Q: What does PET-OMat-S (machine-learned potential) give for Zn substituting for Al in Fe4AlSi3 [P4/mmm] (1 in 4)?
A: The ΔE_sub is 1.41 eV.

Q: What does MACE-MPA-0 (machine-learned potential) give for Sb substituting for Al (next to 7 Al and 5 Mn) in gamma2-Mn5Al8 [R3m] (1 in 16)?
A: The ΔE_sub is 1.00 eV.

Task: estimate the BEEF-vdW result for substitutional aluminum on the magnesium site (Al_Mg) in MgO4V2 [Imma, #74] (1 out of 4) (remark: doubtful: it includes the strain energy of another functional's geometry).
Answer: ΔE_sub 0.21 eV

Task: estimate the PET-MAD-S 1.6 (machine-learned potential) result for substitutional chlorine on the carbon site (Cl_C) in Al2CTa3 [P4132, #213] (1 out of 4).
Answer: ΔE_sub 3.05 eV

Q: What does r2SCAN meta-GGA give for substitutional palladium on the niobium site (Pd_Nb) in WC-type NNb [P-6m2, #187] (1 out of 18)?
A: The ΔE_sub is 4.19 eV.

Task: estimate the SOGGA result for substitutional phosphorus on the arsenic site (P_As) (next to 4 Ga) in AsGaInSb [P-4m2, #115] (1 out of 8) (remark: doubtful: it includes the strain energy of another functional's geometry).
Answer: ΔE_sub 0.08 eV

Q: What does HSE06 hybrid DFT give for As substituting for Se (site 1 of 5) in Ge8SSe7 [Cm] (1 in 14) (remark: doubtful: it includes the strain energy of another functional's geometry)?
A: The ΔE_sub is 1.46 eV.

Task: estimate the rVV10 result for substitutional bismuth on the tellurium site (Bi_Te) in Se3TeZn4 [Pmm2, #25] (1 out of 4).
Answer: ΔE_sub 1.41 eV

Task: estimate the DFT (PBEsol) result for substitutional phosphorus on the nitrogen site (P_N) (site 2 of 3) in N4OTi8 [P-4m2, #115] (1 out of 8).
Answer: ΔE_sub 3.67 eV

Q: What does DFT (PBEsol) give for substitutional antimony on the zinc site (Sb_Zn) in CdTe2Zn [R3m, #160] (1 out of 7)?
A: The ΔE_sub is 2.13 eV.

Q: What does PET-MAD-S 1.6 (machine-learned potential) give for substitutional phosphorus on the selenium site (P_Se) (5-fold site) in AgSe3SrY [Cmcm, #63] (1 out of 18)?
A: The ΔE_sub is 2.01 eV.

Q: What does r2SCAN meta-GGA give for substitutional zinc on the aluminum site (Zn_Al) (site 3 of 3) in Ag3Al2InSe6 [I-4, #82] (1 out of 4)?
A: The ΔE_sub is 1.61 eV.

Task: estimate the DFT (PBEsol) result for substitutional indium on the gallium site (In_Ga) (site 3 of 4) in Ga6PSb5 [Pmm2, #25] (1 out of 24).
Answer: ΔE_sub 0.29 eV

Q: What does HSE06+D3(BJ) give for substitutional bismuth on the selenium site (Bi_Se) (next to 3 Mo) in MoNbS3Se [Cm, #8] (1 out of 6) (remark: doubtful: the cell isn't fully relaxed)?
A: The ΔE_sub is 1.84 eV.

Q: What does DFT (PBEsol) give for substitutional tin on the rhodium site (Sn_Rh) in CsCl-type InRh [Pm-3m, #221] (1 out of 16)?
A: The ΔE_sub is 2.71 eV.

Q: What does r2SCAN+D3(BJ) give for substitutional molybdenum on the phosphorus site (Mo_P) in AgCu2PS4 [Pmn21, #31] (1 out of 4)?
A: The ΔE_sub is -0.27 eV.

Task: estimate the r2SCAN meta-GGA result for substitutional zinc on the indium site (Zn_In) in CuHfInSe3 [Cmcm, #63] (1 out of 6) (remark: doubtful).
Answer: ΔE_sub 1.28 eV

Q: What does HSE06 hybrid DFT give for substitutional copper on the zinc site (Cu_Zn) in cubic N2Zn3 (1 out of 24) (remark: doubtful: it includes the strain energy of another functional's geometry)?
A: The ΔE_sub is 2.15 eV.

Q: What does r2SCAN+D3(BJ) give for Br substituting for O (site 3 of 3) in Ba2WO3F4 [Cc] (1 in 12)?
A: The ΔE_sub is 5.30 eV.

Task: estimate the DFT-LDA result for substitutional zinc on the aluminum site (Zn_Al) in AlIr2SrTa [I-4m2, #119] (1 out of 5) (remark: doubtful: it includes the strain energy of another functional's geometry).
Answer: ΔE_sub 1.10 eV

Task: estimate the PET-OMat-S (machine-learned potential) result for Zr substituting for Cd in CdSe [Fm-3m] (1 in 27).
Answer: ΔE_sub -2.11 eV

Q: What does DFT (PBEsol) give for substitutional aluminum on the zinc site (Al_Zn) (next to 3 S and 1 Te) in S2TeZn3 [R3m, #160] (1 out of 12)?
A: The ΔE_sub is 0.92 eV.

Task: estimate the MACE-MPA-0 (machine-learned potential) result for substitutional indium on the tantalum site (In_Ta) in C15 TaV2 (1 out of 8).
Answer: ΔE_sub 1.04 eV

Q: What does HSE06 hybrid DFT give for substitutional indium on the bismuth site (In_Bi) in BiGaSr4 [C2/c, #15] (1 out of 4)?
A: The ΔE_sub is 1.38 eV.